Computed values

Ruddlesden–Popper Sr4Ti3O10, electrons; HSE06+SOC; Seebeck coefficient at 900 K (doping 1e+18 per cm³): -641 μV/K; Seebeck coefficient at 900 K (doping 1e+19 per cm³): -443 μV/K; Seebeck coefficient at 900 K (doping 1e+20 per cm³): -248 μV/K; Seebeck coefficient at 900 K (doping 1e+21 per cm³): -94 μV/K
HgZn2Se3 [Cc]; r2SCAN and r2SCAN+rVV10; refractive indices for light polarised (at θ = 36° from z and φ = 180° from x): 2.772; refractive indices for light polarised (along b): 2.792; refractive indices for light polarised (at θ = 54° from z and φ = 0° from x): 2.815
MgZrO3 [R-3]; DFT (r2SCAN); nearest neighbours (Zr–O): 2.03 Å; nearest neighbours (Mg–O): 2.09 Å
ZnGa2SeS3 [P1], holes; HSE06+SOC; Seebeck coefficient at 600 K (doping 1e+18 per cm³): 659 μV/K; Seebeck coefficient at 600 K (doping 1e+19 per cm³): 462 μV/K; Seebeck coefficient at 600 K (doping 1e+20 per cm³): 276 μV/K; Seebeck coefficient at 600 K (doping 1e+21 per cm³): 134 μV/K